Calculated properties

Within DFT-r2SCAN, Hg2CdSe3 (Imm2) is found to have a Wulff-shape surface energy Σγ_hkl A_hkl/ΣA_hkl of 0.24 J/m², a relative area of the most exposed facet family in the Wulff construction of 41 %, a flatness of the minimum-surface-energy crystal shape of 1.219, an elongation of the Wulff shape of 1.02, a Wulff shape sphericity Ψ of 0.93 and a nanoparticle formation energy (size 5 nm) of -0.365 eV atom⁻¹.
Within RPBE, the (101) surface plane of Li3Sr2Sn5 (Ibam) is found to have an energy of adsorption of COOH (GGA-RPBE) of -0.83 eV, an energy of adsorption of HCOO (GGA-RPBE) of -2.43 eV and an E_ads(COOH) − E_ads(HCOO) (RPBE) of 1.593 eV.
The (001) surface plane of Ta2W3 (P4/nmm) was studied in DFT-r2SCAN, where its surface energy γ equals 3.04 J/m².
The (120) surface plane of HoAlO3 (Pnma) was studied in DFT-r2SCAN, where its surface energy γ equals 1.90 J/m².
ThRu2Si2 (I4/mmm) was studied in DFT-r2SCAN, where its ρ equals 9.44 g/cm^3, its cohesive energy equals 6.57 eV atom⁻¹ and its Fermi-level density of states equals 0.45 per eV per atom.
The (20-1) surface of CoGaGe (P21/m) (no spin) was studied in DFT-r2SCAN, where its surface energy γ equals 1.07 J/m².
CaMoO3 (Pnma) was studied in DFT-r2SCAN, where its maximum local magnetic moment equals 0.86 μB, its μ0M equals 0.00 T, its magnitude of the spin polarisation of the Fermi-level density of states equals 0.00 % and its magnetic energy difference ΔE = E_other − EFM (lowest-energy other order) equals -90 meV per magnetic atom.
Within DFT-r2SCAN, NaBa3PdO6 (R-3c) is found to have a shear modulus of elasticity of 43 GPa and an elastic modulus (E) of 112 GPa.
LiTi2Cl6 (P-31m) was studied in r²SCAN+rVV10 (remark: the magnetic order is undecided), where its total magnetic moment per atom equals 0.33 μB per atom.
Within DFT-r2SCAN, the (111) surface plane of L21 Fe2MnSi is found to have a surface energy γ of 2.40 J/m².
Within DFT-r2SCAN, LaNi (Cmcm) (spin-restricted) is found to have a calculated bandgap energy of 0.00 eV. As measured, LaNi (Cmcm) has a band gap of 0 eV (a metal, no gap).
Within DFT-r2SCAN, Ba3IrAu (P21/m) (remark: the magnetic order is undecided) is found to have a total magnetic moment per atom of 0.05 μB per atom.
The (112) surface plane of UNiRu2 (P4/mmm) was studied in RPA, on RPBE's structures, where its H adsorption energy (RPA) equals -0.23 eV.
Zr2PSe2 (R-3m) was studied in r²SCAN+D4, where its shear modulus of elasticity equals 29 GPa and its elastic modulus (E) equals 72 GPa.
Sr2AlNbO6 (Fm-3m) was studied in r²SCAN+rVV10, where its ρ equals 5.54 g/cm^3, its E_hull (compound itself excluded from the hull) equals -66 meV per atom and its cohesive energy equals 6.50 eV atom⁻¹.
Within r²SCAN with the RPA's correction, a neutral Si vacancy in C54 TiSi2 (Fddd) is found to have a RPA-corrected E_f(VX) for the most electronegative element X of 2.41 eV.
Within r²SCAN+rVV10, the (010) surface plane of KGe3AsP2 (Pmc21) is found to have a surface energy γ of 0.35 J/m².
PrMoO4 (C2/c) was studied in DFT-HSE06 (remark: 4f levels left out), where its calculated bandgap energy equals 1.36 eV.
In16BiAs15 (I-43m) was studied in HSEsol, where its formation energy equals -0.31 eV atom⁻¹.
B(i) in ZrTi4N (C2/c) was studied in DFT-r2SCAN, where its binding energy Eb of one inserted B atom equals 0.58 eV, its effective volume of one added boron atom equals 7.7 Å3 and its net cell magnetic moment change ΔM for one added B atom equals 0.00 μB.
Co4Al3Ge (R-3m) was studied in DFT-r2SCAN, where its shear modulus of elasticity equals 116 GPa and its elastic modulus (E) equals 289 GPa.
Hf3Te (I-4) was studied in r²SCAN+rVV10, where its ρ equals 12.65 g/cm^3, its E_hull (compound itself excluded from the hull) equals 20 meV per atom, its cohesive energy equals 6.06 eV atom⁻¹ and its Fermi-level density of states equals 0.58 per eV per atom.
Within DFT-r2SCAN, CaPdCd (Pnma) is found to have a volume per atom of 22.3 A^3/atom.
The (10-11) surface plane of Nb3Mo3SnSi (R3) was studied in BEEF-vdW, on RPBE's structures, where its BEEF-vdW hydrogen adsorption energy E_ads equals -0.89 eV.